diffusion of the pair of substitutional Cl and a vacancy on Si sites along the (103)[010] symmetric tilt grain boundary in C11b MoSi2 by r2SCAN (remark: not checked against measurements) => energy change on moving the defect from bulk MoSi2 to the boundary (negative if energetically favourable) -1.44 eV
diffusion of the interstitial O along the coincidence interface of tetragonal MoSi2(110) with Ti-terminated TiN(111), surface cell ratio 4:9, misorientation 0.1°, ε1 = 0.9% and ε2 = 0.6% in TiN by PBEsol (remark: the same calculation in r2SCAN missed its lab check; an idealized interface) => energy change on moving the defect from bulk MoSi2 to the boundary (negative if energetically favourable) -3.58 eV